1. α-GaN, complex of Fe replacing Ga and Ge replacing Ga, in its lowest form at each charge: DD-r2SCAN (remark: not checked against measurements) lowest eigenvalue of the elastic dipole tensor in charge state 0 (positive for lattice expansion) 1.1 eV, intermediate principal elastic dipole component, charge 0 (sign convention: positive = expansive) 1.9 eV, highest principal component of the elastic dipole tensor, P_max (charge state 0, positive for expansion of the host) 3.5 eV
2. 4H-CSi, complex of N replacing C and the N interstitial, in its lowest form at each charge: DFT (r2SCAN) (remark: not checked against measurements) minimum principal component of the elastic dipole tensor, charge state +1, Fermi level at the valence band maximum (positive for expansion) 2.6 eV, elastic dipole P_mid (intermediate eigenvalue, positive for outward expansion of the crystal), charge +1, E_F = VBM 5.8 eV, elastic dipole tensor, max. principal value (q = +1, E_F at VBM, > 0 for expansion) 27.6 eV